Computed values

compound; space group; functional; net magnetization [μB/atom]
tetragonal CuHfZr; P4/nmm, tetragonal; r2SCAN; 0.00
rhombohedral MgO6Sn2Sr; R3, rhombohedral; HSE06; 0.00
Na3LuF6; Pc; r2SCAN; 0.00
nickeline (AsNi); -; r2SCAN; 0.00
tetragonal ScSn2; I41/amd, tetragonal; r2SCAN; 0.00
rhombohedral BeC4Mo3; R-3m, rhombohedral; r2SCAN; 0.00
monoclinic LiP2SbSe6; P21, monoclinic; r²SCAN+rVV10; 0.00
cubic BaCa3Pd; Pm-3m, cubic; r2SCAN; 0.10